At the r2SCAN level, iodine trapped by the aluminum vacancy in AlN2Ti (I4_1/amd) (remark: not checked against measurements; the small cell strains the interstitial, raising its energy; the lone vacancy reconstructs, with one Ti atom moved from its own site to a site of Al) shows a log10 of the vacancy concentration per host atom required to trap 50% of the I at 100 °C of -54.2, a log10 of the vacancy concentration per host atom required to trap 50% of the I at 400 °C of -30.0 and a log10 of the vacancy concentration per host atom required to trap 50% of the I at 800 °C of -18.8.